DFT results

Q: What does HSE06 on r²SCAN geometries give for a Ga atom (bonded to 4 O; 3.49 Å from the defect) at an O vacancy (charge 0; the missing O was bonded to 1 In, 2 Ga and 1 Zn; nearest metals Ga at 1.8 Å, In at 1.8 Å, Zn at 2.5 Å, Ga at 2.5 Å and Ga at 3.5 Å) in In-Ga-Zn oxide (amorphous, 3:2:1 metal atomic ratio) (remark: such values missed their lab check; a learned potential made the glass)?
A: The nuclear quadrupole coupling constant C_Q of ⁷¹Ga is 2.4 MHz.

Q: What does HSE06 on r²SCAN geometries give for a Ga atom (bonded to 4 O; 3.72 Å from the defect) at an O vacancy with one H 2.9 Å away (charge -1; as H on metal; the missing O was bonded to 1 Ga and 3 Zn; the metals nearest to the vacant site are Zn at 1.7 Å, Ga at 1.7 Å, Zn at 1.7 Å, Zn at 2.6 Å and Zn at 2.9 Å) in amorphous In-Ga-Zn oxide (In:Ga:Zn = 1:3:6) (remark: such values missed their lab check; a learned potential made the glass; metals trap two of the electrons, and in HSE06 such forms are almost never as stable as charge +1)?
A: The nuclear quadrupole coupling constant C_Q of ⁷¹Ga is 17.1 MHz.